Simulation summary

At the DFT-r2SCAN level, a Zn atom (bonded to 4 O; to 3 O without the defect; 3.87 Å from the defect) at an O vacancy with one H 3.8 Å away (charge -1; as H on metal; the missing O was bonded to 1 In, 1 Ga and 2 Zn; the metals nearest to the vacant site are Zn at 1.6 Å, In at 1.6 Å, Zn at 2.1 Å, Zn at 2.4 Å and Ga at 2.9 Å) in In-Ga-Zn oxide (amorphous, 1:1:4 metal atomic ratio) (remark: such values missed their lab check; a learned potential made the glass; it may ionize in a larger cell; metals trap two of the electrons, and in HSE06 such forms are almost never as stable as charge +1) shows a nuclear quadrupole coupling constant C_Q of ⁶⁷Zn of 31.3 MHz and an EFG asymmetry parameter η of 0.19.
At the HSE06 on r2SCAN geometries level, a Zn atom (bonded to 4 O at 1.90 to 2.04 Å) (the higher in coupling of 2 such) in amorphous Ga-Zn oxide (Ga:Zn = 1:1) (defect-free, quenched sample 8) (remark: such values missed their lab check; a learned potential made the glass; the sign means little, as η is near 1) shows a nuclear quadrupole coupling constant C_Q of ⁶⁷Zn of -21.4 MHz.
According to HSE06 on r2SCAN geometries, a Zn atom (bonded to 4 O; 2.95 Å from the defect) at interstitial H (charge +1; as a hydroxyl; nearest metals Zn at 2.4 Å, Zn at 2.5 Å, Zn at 2.5 Å, In at 2.8 Å and Zn at 2.9 Å) in amorphous In-Zn-O with In:Zn = 2:1 (remark: such values missed their lab check; a learned potential made the glass) has a nuclear quadrupole coupling constant C_Q of ⁶⁷Zn of 26.5 MHz.
At the DFT-r2SCAN level, a Zn atom (bonded to 4 O; 3.33 Å from the defect) at an O vacancy holding two H (charge 0; as two H on metals; the missing O was bonded to 3 In; nearest metals In at 1.9 Å, In at 2.3 Å, In at 2.4 Å, Zn at 3.2 Å and Zn at 3.3 Å) in amorphous In-Zn-O with In:Zn = 1:1 (remark: such values missed their lab check; a learned potential made the glass; includes a lasting rearrangement of the glass) shows a nuclear quadrupole coupling constant C_Q of ⁶⁷Zn of 31.6 MHz and an EFG asymmetry parameter η of 0.47.
At the HSE06 on r2SCAN geometries level, a Zn atom (with a share of the trapped electrons; neighbours O at 1.90 and 2.01 Å; nearest metal In at 2.55 Å; 1.17 Å from the defect) at an O vacancy (charge 0; the missing O was bonded to 1 In and 2 Zn; nearest metals Zn at 1.2 Å, In at 1.8 Å, Zn at 2.5 Å, Zn at 3.3 Å and Zn at 3.3 Å) in In-Ga-Zn oxide (amorphous, 2:1:3 metal atomic ratio) (remark: such values missed their lab check; a learned potential made the glass) shows a nuclear quadrupole coupling constant C_Q of ⁶⁷Zn of 45.6 MHz and an EFG asymmetry parameter η of 0.59.
According to LAK on r2SCAN geometries, a Zn atom (bonded to 4 O; 3.13 Å from the defect) at an O vacancy holding one H (charge -1; as H on metal; the missing O was bonded to 4 Zn; nearest metals Zn at 1.9 Å, Zn at 1.9 Å, Zn at 2.0 Å, Zn at 2.5 Å and In at 3.0 Å) in amorphous In-Zn-O with In:Zn = 1:5 (remark: such values missed their lab check; a learned potential made the glass; it may ionize in a larger cell; metals trap two of the electrons, and in HSE06 such forms are almost never as stable as charge +1) has a nuclear quadrupole coupling constant C_Q of ⁶⁷Zn of 17.7 MHz.
At the HSE06 on r2SCAN geometries level, a Zn atom (bonded to 4 O; to 5 O without the defect; 3.70 Å from the defect) at an O vacancy holding two H (charge 0; as two H on metals; the missing O was bonded to 2 In and 2 Zn; nearest metals In at 2.0 Å, Zn at 2.0 Å, Zn at 2.2 Å, In at 2.7 Å and Ga at 3.3 Å) in amorphous InGaZnO4 generated with a cooling rate of 3 K/ps (remark: such values missed their lab check; a learned potential made the glass) shows a nuclear quadrupole coupling constant C_Q of ⁶⁷Zn of 30.1 MHz.
According to DFT-r2SCAN, a Zn atom (bonded to 4 O at 1.91 to 2.06 Å) in amorphous In-Zn-O with In:Zn = 1:2 (defect-free, melt-quenched sample 4) (remark: such values missed their lab check; a learned potential made the glass) has a nuclear quadrupole coupling constant C_Q of ⁶⁷Zn of 23.6 MHz and an EFG asymmetry parameter η of 0.30.
According to DFT-r2SCAN, a Zn atom (bonded to 4 O; 3.55 Å from the defect) at an O vacancy holding one H (charge +1; as H on metal; the missing O was bonded to 4 Zn; nearest metals Zn at 1.6 Å, Zn at 2.0 Å, Zn at 2.1 Å, Zn at 2.9 Å and Zn at 3.5 Å) in amorphous Ga-Zn-O with Ga:Zn = 1:5 (remark: such values missed their lab check; a learned potential made the glass) has a nuclear quadrupole coupling constant C_Q of ⁶⁷Zn of -10.8 MHz and an EFG asymmetry parameter η of 0.87.
According to HSE06 on r2SCAN geometries, a Zn atom (bonded to 4 O; 3.26 Å from the defect) at an O vacancy holding one H (charge +1; as H on metal; the missing O was bonded to 2 Ga and 1 Zn; nearest metals Ga at 1.7 Å, Zn at 1.8 Å, Ga at 3.0 Å, Zn at 3.3 Å and Ga at 3.5 Å) in amorphous Ga-Zn oxide (Ga:Zn = 2:1) (remark: such values missed their lab check; a learned potential made the glass) has a nuclear quadrupole coupling constant C_Q of ⁶⁷Zn of 24.4 MHz.
At the HSE06 on r2SCAN geometries level, a Zn atom (bonded to 4 O; 2.59 Å from the defect) at interstitial H (charge +1; as a hydroxyl; nearest metals Zn at 2.4 Å, Zn at 2.6 Å, Zn at 2.8 Å, Ga at 2.9 Å and In at 3.0 Å) in In-Ga-Zn oxide (amorphous, 1:1:2 metal atomic ratio) (remark: such values missed their lab check; a learned potential made the glass; includes a lasting rearrangement of the glass) shows a nuclear quadrupole coupling constant C_Q of ⁶⁷Zn of 18.4 MHz.
According to HSE06 on r2SCAN geometries, a Zn atom (bonded to 4 O; 3.38 Å from the defect) at an O vacancy holding one H (charge -1; as H on metal; the missing O was bonded to 2 In and 1 Zn; nearest metals Zn at 1.9 Å, In at 2.1 Å, In at 2.2 Å, Zn at 2.6 Å and Zn at 2.9 Å) in amorphous In-Zn-O with In:Zn = 1:3 (remark: such values missed their lab check; a learned potential made the glass; it may ionize in a larger cell; metals trap two of the electrons, and in HSE06 such forms are almost never as stable as charge +1) has a nuclear quadrupole coupling constant C_Q of ⁶⁷Zn of 48.6 MHz.
According to LAK on r2SCAN geometries, a Zn atom (bonded to 5 O; to 4 O without the defect; 2.45 Å from the defect) at interstitial H (charge -1; as a hydroxyl; nearest metals Zn at 2.4 Å, Zn at 2.4 Å, Zn at 2.7 Å, Zn at 2.9 Å and Ga at 3.3 Å) in amorphous Ga-Zn-O with Ga:Zn = 1:2 (remark: such values missed their lab check; a learned potential made the glass; metals trap two of the electrons, and in HSE06 such forms are almost never as stable as charge +1; includes a lasting rearrangement of the glass; the sign means little, as η is near 1) has a nuclear quadrupole coupling constant C_Q of ⁶⁷Zn of -17.6 MHz.
According to DFT-r2SCAN, a Zn atom (bonded to 4 O at 1.89 to 2.05 Å) in amorphous In-Ga-Zn oxide (In:Ga:Zn = 3:2:1) (defect-free, quenched sample 8) (remark: such values missed their lab check; a learned potential made the glass) has a nuclear quadrupole coupling constant C_Q of ⁶⁷Zn of -23.0 MHz and an EFG asymmetry parameter η of 0.42.
At the DFT-r2SCAN level, a Zn atom (bonded to 4 O; 3.75 Å from the defect) at interstitial H (charge -1; as H on metal; nearest metals Zn at 1.6 Å, In at 2.0 Å, Zn at 2.7 Å, Zn at 2.8 Å and Zn at 3.1 Å) in amorphous In-Ga-Zn oxide (In:Ga:Zn = 4:2:3) (remark: such values missed their lab check; a learned potential made the glass; usually not the lowest form at this charge; includes a lasting rearrangement of the glass) shows a nuclear quadrupole coupling constant C_Q of ⁶⁷Zn of 15.2 MHz and an EFG asymmetry parameter η of 0.75.
According to LAK on r2SCAN geometries, a Zn atom (bonded to 4 O; 3.48 Å from the defect) at interstitial H (charge +1; as a hydroxyl; nearest metals Ga at 2.4 Å, Ga at 2.4 Å, Ga at 2.8 Å, Ga at 3.0 Å and Ga at 3.1 Å) in amorphous Ga-Zn-O with Ga:Zn = 5:1 (remark: such values missed their lab check; a learned potential made the glass) has a nuclear quadrupole coupling constant C_Q of ⁶⁷Zn of 36.6 MHz.
According to DFT-r2SCAN, a Zn atom (bonded to 4 O; 3.75 Å from the defect) at an O vacancy with one H 3.2 Å away (charge -1; as H on metal; the missing O was bonded to 1 In, 1 Ga and 1 Zn; the metals nearest to the vacant site are In at 1.7 Å, In at 2.0 Å, In at 2.3 Å, Zn at 2.3 Å and Zn at 3.7 Å) in amorphous In-Ga-Zn oxide (In:Ga:Zn = 5:1:6) (remark: such values missed their lab check; a learned potential made the glass; the structure isn't a minimum in HSE06; metals trap two of the electrons, and in HSE06 such forms are almost never as stable as charge +1) has a nuclear quadrupole coupling constant C_Q of ⁶⁷Zn of -14.7 MHz and an EFG asymmetry parameter η of 0.45.
According to DFT-r2SCAN, a Zn atom (bonded to 4 O at 1.93 to 2.00 Å) in amorphous In-Ga-Zn oxide (In:Ga:Zn = 3:1:1) (defect-free, quenched sample 6) (remark: such values missed their lab check; a learned potential made the glass) has a nuclear quadrupole coupling constant C_Q of ⁶⁷Zn of -5.8 MHz and an EFG asymmetry parameter η of 0.65.
At the HSE06 on r2SCAN geometries level, a Zn atom (bonded to 5 O at 1.95 to 2.36 Å) in amorphous In-Ga-Zn oxide (In:Ga:Zn = 1:3:6) (defect-free, quenched sample 5) (remark: such values missed their lab check; a learned potential made the glass) shows a nuclear quadrupole coupling constant C_Q of ⁶⁷Zn of -31.7 MHz.